First-principles data

Stillinger-Weber (force field) gives a sheet of MoW3S8 (remark: doubtful: the cell and its end members may not have kept one structure) a mixing energy relative to isostructural WS2 and MoS2 sheets of 0.053 meV per atom.